Computed values

With HSE06 on r2SCAN geometries, we obtain for a Zn atom (bonded to 5 O; 4.00 Å from the defect) at interstitial H (charge -1; as a hydroxyl; nearest metals Zn at 2.6 Å, Zn at 2.7 Å, In at 2.7 Å, Ga at 3.1 Å and Ga at 3.3 Å) in InGaZnO4 with an amorphous structure (remark: such values missed their lab check; a learned potential made the glass; metals trap two of the electrons, and in HSE06 such forms are almost never as stable as charge +1; includes a lasting rearrangement of the glass) an electric quadrupole interaction constant C_Q(⁶⁷Zn) of 22.0 MHz.